First-principles data

## a 6-atom Ir cluster on α-cristobalite SiO2(101) with 4.9 F per nm², lowest form found, unreacted with the surface
DFT-PBEsol results
remark: the same calculation in r2SCAN+rVV10 missed its lab check; rests on an intact structure that is metastable against reacting with the surface
energy per atom relative to the bulk metal: 3.59 eV
average binding energy per atom of the supported cluster, free-atom reference (positive = bound): 4.79 eV
dissociation energy into adsorbed 4-atom and 2-atom clusters: 5.36 eV

## gaseous n-Si4H10, name: tetrasilane
ωB97X-D3(BJ) results
Hirshfeld charge per SiH$_3$ group: 0.00 e
Hirshfeld charge per SiH$_2$ group: 0.00 e

## the aqueous cleavage of the Si-N bond of Si(OPO(OH)2)(OH)2-NHSiH3 (a cluster model of nitride in phosphoric acid) by F⁻, 3 further explicit waters, etchant at 1 mol/L, associative path
r2SCAN-D4/SMD//B3LYP-D4 results
remark: this method missed its lab check; ωB97M-V's Si-N barriers are far below those from measured etch rates
maximum Gibbs energy rise from the reactants or any minimum to a later transition state at 25 °C: 30.3 kJ/mol
base-10 logarithm of the per-bond Eyring rate in s⁻¹ at 25 °C and an etchant concentration of 1 mol L⁻¹: 7.5

## H-capped silicon (100)-(2×1) surface, one H on each atom of the dimers, reaction Si-H* + Si3H8 → Si-SiH3* + SiH3(SiH3), 1.18 nm² cell
optB88-vdW//r2SCAN+rVV10 results
remark: r2SCAN+rVV10 missed its lab check on barriers
activation barrier from the adsorbed state: 2.28 eV
transition-state energy relative to the separated reactants: 1.69 eV

## amorphous InGaZnO$_4$ (a-InGaZnO$_4$), O atom (of a hydroxyl; neighbours Zn at 1.95 Å (which has 4 O), In at 2.11 Å (6 O), In at 2.41 Å (6 O); H at 0.979 Å; 0.98 Å from the defect) at interstitial H (charge +1; as a hydroxyl; nearest metals Zn at 2.3 Å, Zn at 2.5 Å, In at 2.5 Å, In at 2.6 Å and In at 2.8 Å), 1 eV broadening, energy scale calibrated to ZnO's measured peak
r2SCAN with a full core hole results
remark: not checked against measurements; a learned potential made the glass
X-ray absorption cross-section σ at O K-edge peak 1 of 3: 1.24 Mb
O K-edge absorption cross section at the 2nd of 3 peaks: 0.89 Mb
O K-edge XANES intensity at the top of peak 3 of 3 (as a cross section): 0.58 Mb

## Ti$_5$Si$_3$ (#193), point defect Zn$_{Si}$
DFT-r2SCAN results
remark: not checked against measurements
Zn impurity formation energy, referenced to bulk Zn and bulk Si: 1.83 eV

## V_O in a-In-Ga-Zn-O (In:Ga:Zn = 1:3:6), 154-atom sample no. 5
DFT-r2SCAN results
remark: a learned potential made the glass; not checked against measurements
site-averaged energy over all O sites above the lowest-energy form found, q = +2, locally relaxed: 1.72 eV
standard deviation of the energy over all O sites at charge +2, each only locally relaxed: 0.72 eV

## gas-phase dissociation Mg(NH2)(NEt2) → Mg(NEt2) + NH2
ωB97M-V//ωB97X-D3(BJ) results
remark: not checked against measurements
bond cleavage energy at 0 K: 3.73 eV

## amorphous phase of In-Ga-Zn-O with 2:2:1 cation stoichiometry, Ga atom (bonded to 4 O; 3.08 Å from the defect) at interstitial H (charge -1; as H on metal; nearest metals Zn at 1.7 Å, Ga at 1.7 Å, Ga at 3.1 Å, Ga at 3.4 Å and Zn at 3.5 Å)
HSE06 on r2SCAN geometries results
remark: such values missed their lab check; a learned potential made the glass; usually not the lowest form at this charge
C_Q (e²qQ/h) of ⁷¹Ga: 13.5 MHz

## amorphous Al$_2$O$_3$ sandwiched between Mo(110) electrodes with 6.2 additional O atoms/nm², model's only O atom bonded to two Al and two Mo in the amorphous Al2O3 in a stack
PBEsol on r2SCAN geometries results
remark: atoms' shifts narrowly missed their lab check; one small model of the interface; the stack has a lower, rebuilt form; the shift's zero is unsure by a few tenths of an eV
initial-state O 1s binding-energy shift (relative to the mean line 3 to 5.5 Å from the metal in the amorphous Al2O3): 0.25 eV

## anatase TiO2 with 1 Hf for Ti in 16 formula units, stress-free, space group P-4m2, the ideal anatase cell's axes a ≤ b
DFT (LDA) results
remark: the same calculation in r2SCAN+rVV10 missed its lab check
soft-mode wavenumber along a: 237 cm^-1
soft-mode frequency (E ∥ b): 237 cm^-1
frequency of the c-polarised soft phonon: 334 cm^-1
soft-mode fraction of the ionic dielectric constant along a: 0.64
relative contribution of the soft mode to the lattice dielectric constant along b: 0.64
soft-mode share of the c-axis lattice permittivity: 0.57

## hydroxylated wurtzite ZnO(0001) surface with 5.6 OH per nm² in bridge sites, surface Zn atom (bonded to 5 O; 1.1 Å below the surface's top heavy atom; one of 6 alike)
r2SCAN on r2SCAN+rVV10 geometries results
remark: the slab has an unscreened polarization field
Zn Bader charge (ground state): 1.33 e
Bader charge of Zn with the core hole (hole charge included): 1.90 e

## AlMe2Cl adsorbed on bare amorphous HfO2, coverage 0.84 per nm², intact
HSE06-D3//r2SCAN+rVV10 results
remark: not checked against measurements; one small patch, and a learned potential made the glass; counts from the monomer, though the vapour can be largely dimers
ΔE$_{ads}$ (negative means binding): -3.41 eV

## clean Mo(110) surface, N atom (in C6H18HfN3; bonded to 2 C and Hf, and to Mo of the surface; one of 2 alike) of the adsorbed product of the step Hf(NMe2)4 → Hf(NMe2)3* + NMe2*, coverage 0.89 per nm²
r2SCAN ΔSCF on r2SCAN+rVV10 geometries results
remark: its lab check passed, but had no case like this; the product may have lower forms
N 1s binding energy (referenced to the Fermi level, calibrated to one measured line): 398.67 eV

## SiMe3(NMe2) adsorbed on bare monoclinic ZrO2(-111), coverage 0.75 per nm², intact
r2SCAN+rVV10 results
adsorbate charge state from Bader charge analysis (net charge, electron gain negative): 0.06 e
vacuum level shift upon adsorption: -0.80 eV

## polar orthorhombic (Pca21) Hf0.25Zr0.75O2 with Sc on 6.25% of the cation sites and compensating vacancies on 1.56% of the O sites, stress-free, one quasi-random Zr23Hf7Sc2O63 cell
r2SCAN+rVV10 results
remark: not checked against measurements
bulk modulus K (VRH): 213 GPa
shear modulus (Voigt–Reuss–Hill average): 105 GPa

## the gas-phase reaction In(OiPr)3 → InH(OiPr)2 + Me2CO
transition-state theory on ωB97M(2)//PBE0-D3(BJ) results
remark: not checked against measurements
log10(k∞/s⁻¹) at 200 °C: 0.0
log10(k∞/s⁻¹) at 300 °C: 2.6
log10(k∞/s⁻¹) at 400 °C: 4.4

## isolated Mg⁰–Rb⁰ atom pair, lowest electronic state found, relative to the separate atoms
scalar-relativistic CCSD(T) results
remark: not checked against measurements
pair potential V(r) at r = 2.2 Å: 3.323 eV
pair potential V(r) at r = 2.4 Å: 2.224 eV
pair potential V(r) at r = 2.6 Å: 1.447 eV
pair potential V(r) at r = 2.8 Å: 0.905 eV
pair potential V(r) at r = 3 Å: 0.534 eV
pair potential V(r) at r = 3.25 Å: 0.246 eV

## gaseous MoCp(CO)⁺, triplet, cation of: carbonyl(cyclopentadienyl)molybdenum
ωB97X-D3(BJ) results
minimum Mo–C distance between central atom and ligand: 2.058 Å
longest Mo–C distance from the central atom to a ligand: 2.320 Å
C–Mo–Cp(centroid) angle: 114 °

## the gas-phase reaction GaHF2 → GaHF + F
a collision-limit estimate on ωB97M-V//PBE0-D3(BJ) results
remark: not checked against measurements
upper-bound log10 k(p→∞) at 200 °C, with k in s⁻¹: -40.9
upper-bound log10 k(p→∞) at 300 °C, with k in s⁻¹: -30.8
upper-bound log10 k(p→∞) at 400 °C, with k in s⁻¹: -23.7

## alpha-Al$_2$O$_3$, point defect C$_{Al}$, neutral, 1 unpaired electron, C relaxed off the site, 1e20 defects/cm³
r2SCAN + T-matrix and Boltzmann transport results
remark: this method missed its lab check; leaves out scattering by the defect's spin or reorientation
average phonon-defect scattering rate at 2 THz due to force-constant changes only: 0.46 ns⁻¹
average phonon-defect scattering rate at 3 THz due to force-constant changes only: 2.4 ns⁻¹
average phonon-defect scattering rate at 4 THz due to force-constant changes only: 9.0 ns⁻¹
average phonon-defect scattering rate at 6 THz due to force-constant changes only: 90 ns⁻¹
average phonon-defect scattering rate at 8 THz due to force-constant changes only: 140 ns⁻¹
average phonon-defect scattering rate at 12 THz due to force-constant changes only: 170 ns⁻¹

## the reaction Ta(NH)F2* → Ta(NH)F* + F* on N-terminated ε-TaN(10-11)
RPBE//rev-vdW-DF2 results
remark: an earlier saddle may be higher
activation barrier relative to the adsorbed reactant: 0.69 eV

## OH-terminated amorphous TiO$_2$ (4.1 OH nm⁻²), reaction O-H* + Ru(EtCp)2 → O-Ru(EtCp)* + EtCpH (Ru(EtCp)2 = bis(ethylcyclopentadienyl)ruthenium) at a full inhibitor layer of butanethiol (bound by BuSH + OH* → C4H9S* + H2O; 2.7 per nm²), 1.46 nm² cell
optB88-vdW//r2SCAN+rVV10 results
remark: not checked against measurements; one patch of a glass that a learned potential made
final-state energy with products adsorbed, relative to reactants at infinite separation: 0.33 eV

## amorphous phase of In-Ga-Zn-O with 3:1:2 cation stoichiometry, In atom (bonded to 7 O at 2.14 to 2.43 Å), defect-free, quenched sample 6
LAK on r2SCAN geometries results
remark: such values missed their lab check, which had only other elements; a learned potential made the glass
C_Q(¹¹⁵In): -121 MHz